Compound	Space group	Case	Functional	Result
rhombohedral Pt2 S6 V1	R-3	in the ferromagnetic phase	DFT-LDA	calculated band gap 0.00 eV
tetragonal Fe1 Pd1 Sb2 Ti2	I-42d	-	DFT (PBEsol)	calculated band gap 0.76 eV
orthorhombic Ag2 Co1 Ge1 Se4	Pmn21	UUDD spin arrangement	r2SCAN meta-GGA	net magnetic moment 0.00 μB per atom
triclinic C14H14N4O6	P-1	at 4.5 gigapascals	RS-DDH	calculated smallest direct gap 4.757 eV